First-principles data

Calculations on Sc2Ti2O7 [Fd-3m] with N12 (remark: doubtful) yield a directional harmonic mean hole mass ⟨1/mh*⟩⁻¹ of 1.114 m0. Calculations on monoclinic Ba2BiTaO6 with r2SCAN yield a heat of formation of -2.82 eV/atom.